## Co-Ni-Ag-In compound Co$_{3}$Ni$_{2}$AgIn$_{2}$ [R3m, No. 160], in the Pd$_{3}$Ni$_{2}$AgIn$_{2}$ lattice
r2SCAN results
N(E) within ~0.2 eV of E$_{F}$: 0.697 states/eV per atom
spin polarization ratio near the Fermi energy: -56.33 %
maximum local spin moment: 1.918 Bohr magnetons